Calculated properties

- Ti5FeSb3 [P63/mcm]: r²SCAN net magnetic moment 0.1 μB/atom
- La5Rh3Se2 [P-3m1]: r²SCAN net magnetic moment 0.0 μB/atom
- BiScSnO5 [Pbam, No. 55]: r2SCAN+rVV10 volume 13 Å³/atom
- ordered KCrTe1.75Se0.25 [R3m, No. 160]: r2SCAN+rVV10 formation energy -0.8 eV/atom
- Ba2SiSb6 [C2/m]: r²SCAN density 5.52 g/cm³, energy above competing phases 32 meV/atom, cohesive energy 3.25 eV/atom, states at Fermi level 0.10 per eV per atom
- NiPdGe [P4/nmm]: r²SCAN density 9.75 g/cm³, energy above competing phases -45 meV/atom, cohesive energy 4.65 eV/atom, states at Fermi level 0.15 per eV per atom; vs measured: density 9.74 g/cm³ (PbFCl type, X-ray density, X-ray diffraction)
- Ti3Te7 [P-3, No. 147]: r2SCAN+rVV10 density 6.16 g/cm³, energy above competing phases 75 meV/atom, cohesive energy 3.90 eV/atom, states at Fermi level 0.56 per eV per atom
- CaTi2Te5 [P2/c, No. 13]: r²SCAN density 5.07 g/cm³, energy above competing phases 58 meV/atom, cohesive energy 3.89 eV/atom, states at Fermi level 0.21 per eV per atom